Calculated properties

Cd3SeTe2 (Imm2) | GGA-PBEsol | electron effective mass 0.05 electron masses
BiHgAgS$_{3}$ (Cc) | r²SCAN (remark: doubtful) | electron effective mass 0.64 electron masses
Sc$_{2}$GaBN$_{4}$ (Pm) | GGA-PBEsol | electron effective mass 0.79 electron masses
Ruddlesden–Popper Ti$_{2}$Sr$_{3}$O$_{7}$, +1% biaxial strain in the (001) plane | GGA-PBE | electron effective mass 0.64 electron masses
cadmium metastannate (R32) | GGA-PBEsol | electron effective mass 0.15 electron masses
strontium gallium tantalate (I4/m), +1% biaxial strain in the (001) plane | GGA-PBE | electron effective mass 1.39 electron masses
InSc$_{3}$Y$_{2}$N$_{6}$ (Cm), -1.2% biaxial strain in the (001) plane | GGA-PBE | electron effective mass 0.26 electron masses
TiSi$_{3}$O$_{8}$ (C2/m) | LAK (remark: doubtful) | electron effective mass 2.73 electron masses
SnSi$_{5}$C$_{4}$Ge$_{2}$ (R3) | GGA-PBEsol | electron effective mass 0.35 electron masses
YLiPCl (R3m) | r2SCAN+rVV10 | electron effective mass 0.79 electron masses
WTiLi$_{2}$O$_{6}$ (R3) | GGA-PBEsol (remark: doubtful) | electron effective mass 2.71 electron masses
Ge$_{3}$Si$_{7}$ (Cm), -2.4% uniaxial strain along [010] | RPBE (remark: doubtful: the gap is so narrow that the bands may be inverted) | electron effective mass 0.26 electron masses